Calculated properties

With G0W0+BSE, we obtain for orthorhombic BaSrSnO4 (No. 36) a refractive index at 589 nm with excitons of 1.959.
Calculations on tetragonal NaCdPS4 (No. 82) with DFT (LDA) yield a hole mass (harmonic mean over directions) of 1.604 m_e.